Calculated properties

crystal; functional; remark; result
GaN channel with an Al0.7Sm0.3O1.5 dielectric; r2SCAN with hybrid band edges; "a learned potential made the glass; this method failed a lab check: barrier for electrons; 4f levels left out"; conduction band offset (Al0.7Sm0.3O1.5 minus GaN) 2.154 eV
HfSn on AlAs(001); r2SCAN with HSE06 band edges; this method failed its lab check; "n-type barrier height 0.80 eV; p-type barrier height 1.20 eV"